(101)-oriented α-cristobalite SiO2 with 4.9 single surface silanol groups per square nanometer, etch step (*CH2)SiF(CH3)2 + HF(g) → *CH3 + SiF2(CH3)2(g) (HF breaking the last Si-C back bond), lateral cell size: 1.63 nm²; HSE06-D3(BJ)//r2SCAN+rVV10 (remark: not checked against measurements); adsorption energy E_ads before reaction (negative = exothermic): -0.32 eV; reaction energy ΔE_r (free reactants → free products): -1.00 eV; energy of reaction from infinitely separated reactants to surface-bound products prior to desorption: -1.43 eV; desorption energy of the gas-phase product: 0.43 eV